First-principles data

4H-silicon carbide (space group #186), Mg–O complex (Mg(Si)–O(i)), in its lowest form at each charge | DD-r2SCAN (remark: not checked against measurements) | P_min (q = -1, E_F at VBM), lowest principal value of the elastic dipole tensor P_ij (P > 0 for expansion): 16.4 eV | intermediate principal component of the defect elastic dipole in charge state -1, Fermi energy at the valence-band maximum, positive for a defect that expands the host: 18.1 eV | P_max(q = -1, E_F = E_VBM), largest eigenvalue of the elastic dipole tensor (positive = expansion): 38.8 eV